formula; system; functional; remark; +2/+1 thermodynamic transition level with respect to the VBM of bixbyite In₂O₃ [eV]
W_In + H near the a-Al₂O₃/bixbyite-In₂O₃(001) interface; 0.9 Å into the bixbyite In2O3 from interface 1; TASK; "one site in one model; a metastable level in HSE06; the passivant doesn't stay bonded at the defect; its depth differs with its charge; the same calculation in HSE06 missed its lab check"; 1.68